Crystal & Space group & Case & Functional & Remark & Lowest Voronoi volume change per atom with respect to the bulk, P core [%] & Maximum Voronoi volumetric strain of an atom at the P core, relative to bulk [%] \\
\hline
InP (indium phosphide) & F-43m & interstitial-type Frank partial dislocation, partial with b = 1/3⟨111⟩ bounding a (111) stacking fault, ξ ∥ ⟨110⟩, lowest-energy core of those found, dipole supercell with cores 21 Å apart & r2SCAN & not checked against measurements & -18.2 & 12.2 \\